First-principles data

DFT (PBEsol) run on TaV4Mo (F-43m, no. 216), Nb-for-vanadium substitution, 1 of 16 replaced finished: cell length a = 7.028 Å, ⟨d_NN⟩ (dopant site, 6-fold coordination) = 2.525 Å, atomic volume change ΔΩ/Ω_0 = 1.554 %
PBE+D3(BJ) run on BiSbS3 (C2/m, no. 12), two-dimensional structure, 1-layer finished: cleavage energy E_cl = 0.35 J m⁻²
DFT (PBEsol) run on 2H-SiGe finished: calculated band gap E_g = 0.32 eV; vs lab value: Si0.5Ge0.5 (alloy, amorphous): optical gap 1.45 eV (film, hydrogenated a-Si,Ge:H, about 50 at.% Ge, glow discharge, Tauc plot)
DFT-LDA run on RuCo2, (100)-oriented film, t_film ≈ 9 Å, surface ∥ parent {10-12}_hex, Al replacing the outermost Co finished: net magnetic moment μ = 0.30 μB/atom